H1 Ru1 [Fm-3m, no. 225], Fe_Ru defect, 1 in 16 | MACE-MPA-0 (machine-learned potential) | substitution energy -0.15 eV
Au1 Cu4 Zn4 [I4/mmm, no. 139], Hg_Zn defect, 1 in 12 | HSE06 | substitution energy 0.59 eV
monoclinic MgWO4, Sc_Mg defect, 1 in 4 | HSE06 | substitution energy -1.19 eV
As2 Ga1 In2 P1 [Pm, no. 6], Sn_As defect (site 4 of 4), 1 in 8 | HSE06 (remark: doubtful: it includes the strain energy of another functional's geometry) | substitution energy 1.89 eV
Ga1 Mo1 Ta2 [P4/mmm, no. 123], Sn_Ga defect, 1 in 8 | BEEF-vdW | substitution energy 0.96 eV
tetragonal SrHfO3 [I4/mcm, no. 140], Cd_Sr defect, 1 in 8 | SG4 (remark: doubtful: the cell's symmetry or starting geometry may have kept it from a lower structure) | substitution energy 4.78 eV
B20 FeSi, Cd_Fe defect, 1 in 32 | MACE-MPA-0 (machine-learned potential) | substitution energy 3.30 eV
As2 Cu1 Pd1 Sr2 [P-6m2, no. 187], Ba_Sr defect, 1 in 8 | r²SCAN+rVV10 | substitution energy 0.17 eV